amorphous SiO2 with 4.1 OH per 100 Å² of surface, MoF6 adsorbed on a full inhibitor layer of bis(dimethylamino)dimethylsilane (bound by SiMe2(NMe2)2 + H* → SiC4H12N* + C2H7N; 2.1 per nm²), less one molecule per cell,, 1.45 nm² supercell | transition-state theory on optB88-vdW//r²SCAN+rVV10 (remark: not checked against measurements; its electronic state is in doubt; one patch of a glass that a learned potential made; the reference layer relaxed to a lower form; the slab has a lower form; with estimated vibrations) | Arrhenius Ea for molecular desorption at 400 °C 0.47 eV | base-10 logarithm of the rate constant for desorption of the intact molecule in s⁻¹ at 250 °C 10.8 | base-10 logarithm of the rate constant for desorption of the intact molecule in s⁻¹ at 400 °C 11.8 | base-10 logarithm of the rate constant for desorption of the intact molecule in s⁻¹ at 550 °C 12.4